Simulation summary

[RPBE ΔSCF on r2SCAN+rVV10 geometries] bare Ir(111) slab, surface Ir atom (bonded to 9 Ir, and to C of the adsorbate; 0.2 Å above the adsorbate-free surface's top heavy atom; one of 2 alike) beside reacted Cr(CO)6 (split into C4CrO4 (on Ir) and 2 × CO (on Ir)), coverage 0.98 per nm² (remark: its lab check passed, but had no case like this; other products may be lower): Ir 4f7/2 binding energy (referenced to the Fermi level, calibrated to one measured line) = 61.06 eV, Ir 4f7/2 binding energy shift relative to the substrate peak = 0.25 eV